First-principles data

* ferroelectric orthorhombic ZrO2 (100), 5.3 Å thick: r²SCAN+rVV10 (remark: doubtful: the cells may differ in a second way, such as a distortion that only some of them made, so their differences needn't come from the stated change) ionization potential 7.66 eV
* InTe (010) (space group No. 12), 8.9 Å thick: GGA-PBE (remark: doubtful: it includes the strain energy of another functional's geometry) surface energy per unit area 0.04 J/m²